Simulation summary

At the DFT-LDA level, Co incorporated on the Au sublattice (Co_{Au}) in Au2Nb (space group P6/mmm) (1 out of 18) shows a D(E) averaged from about 0.4 eV below to about 0.4 eV above EF of 0.401 states/eV per atom. According to HSE06 hybrid DFT, the Al3AgCo2(1 1 0) surface (space group P4/mmm) (10.0 Å thick) has a D(E) averaged from about 0.2 eV below to about 0.2 eV above EF of 0.326 states/eV per atom. At the PBEsol+DMFT level, Ni4PtFe3 (space group P-1) shows a largest lasting magnetic moment of any d shell in the paramagnetic regime of 2.349 Bohr magnetons and a largest equal-time local magnetic moment of any d shell of 2.651 Bohr magnetons. At the BEEF-vdW level, the (100) surface of LaFeSi2 (space group Cmcm) (4.1 Å film) (remark: doubtful: it includes the strain energy of another functional's geometry) shows a γ_surf of 1.64 J/m^2. According to HSE06 hybrid DFT, the double perovskite CoFeLa2O6(11-20) surface (space group R-3) (8.2 Å thick) has a maximum local spin moment of 4.058 Bohr magnetons. According to DFT-LDA, a neutral Al-on-In antisite (Al_{In}) (13-fold site) in AlIn2 (space group Fddd) (36 atoms per supercell) has a D(E) averaged from about 0.4 eV below to about 0.4 eV above EF of 0.448 states/eV per atom. According to rVV10, a two-dimensional structure of CdPb3SSe3 (space group Imm2) (thickness 1 layer) (remark: doubtful) has an orientationally averaged effective hole mass (harmonic average) of 0.329 m_0. According to r2SCAN meta-GGA, a neutral Pb vacancy (site 3 of 3) in Pb4SeTe3 (space group Pmmm) (32-atom cell) has a mean radial displacement of the defect's first coordination shell (positive outward) of 0.003 Å and a largest displacement of a host atom of 0.092 Å. According to OFR2, AuZnRbTe2 (space group Cmme) (remark: doubtful) has an effective mass of electrons of 0.39 m_0. At the PET-OMAD-S (machine-learned potential) level, the neutral Pt vacancy (V_{Pt}) (site 2 of 3) in Pt3IrGe4 (space group Pm) (32-atom supercell, referenced to the pure elements) shows a defect formation enthalpy ΔHf of 1.43 eV. At the DFT (PBEsol) level, NiPt5GeSi2 (space group I-4m2) shows a softest optical mode frequency at q = 0 (negative if unstable) of 61.96 1/cm. According to HSE06 hybrid DFT, a neutral Au-on-Ga antisite (Au_{Ga}) (next to 4 Au and 6 Cu) in Ga4Cu7Au3 (space group P-1) (28-atom supercell, referenced to the pure elements) (remark: doubtful: it includes the strain energy of another functional's geometry) has a defect formation enthalpy ΔHf of 0.30 eV. At the r2SCAN meta-GGA level, the strontium telluride(10-10) surface (space group P63/mmc) (11.9 Å thick) shows an IP of 5.37 eV. According to DFT (PBEsol), Si incorporated on the Ni sublattice (Si_{Ni}) in L12 Ni3Ge (space group Pm-3m) (1 out of 24) has a D(E) averaged from about 0.4 eV below to about 0.4 eV above EF of 0.568 states/eV per atom. At the r2SCAN meta-GGA level, Al incorporated on the Zn sublattice (Al_{Zn}) in ZnTiSc2N (space group P2/m) (1 out of 6) shows a ΔE_sub of -0.50 eV. At the HSE06 hybrid DFT level, the TlAgO2(11-20) surface (space group R-3m) (6.9 Å thick) (remark: doubtful: this k-mesh is coarse for a metal) shows an electron affinity of 4.85 eV. According to vdW-DF-C09, NiCoSi (space group Pnma) has a V/N of 10.6 Å³ per atom. According to r2SCAN+rVV10, Os incorporated on the Fe sublattice (Os_{Fe}) in AlFe2CrC (space group P4/mmm) (1 out of 12) has a D(E) averaged from about 0.4 eV below to about 0.4 eV above EF of 0.660 states/eV per atom, an electron spin polarization in an energy window around EF of -32.53 %, a total spin moment ms of the cell of 33.39 Bohr magnetons and a maximum local spin moment of 2.329 Bohr magnetons. According to vdW-DF2, the neutral Al vacancy (V_{Al}) in Al2Ga5As7 (space group I-4m2) (28-atom supercell, referenced to the pure elements) (remark: doubtful: it includes the strain energy of another functional's geometry) has a defect formation enthalpy ΔHf of 2.80 eV. According to DFT (PBEsol), Pb substituting for Al (next to 6 Al, 3 Co, 2 Ni and 3 Ru) in RuCoNiAl3 (space group P3m1) (1 in 18) (remark: doubtful: two programs disagree under PBEsol) has a ΔE_sub of 3.56 eV. At the HSE06 hybrid DFT level, lead sesquioxide (space group R-3) shows a calculated largest Eg near the Fermi energy of 2.010 eV and a calculated energy gap between occupied and unoccupied states of 2.010 eV. At the HSE06 hybrid DFT level, the SnV2(1 1 0) surface (space group I4/mmm) (11.4 Å thick) shows a calculated Eg of 0.00 eV. At the r2SCAN meta-GGA level, the Zr3Hf2C2N3(1 1 0) surface (space group I4/mmm) (6.9 Å thick) shows an E_vac − EF of 2.60 eV. According to PET-OMat-S (machine-learned potential), Ti2NbC2N (space group I4mm) has a bulk modulus B of 266 GPa.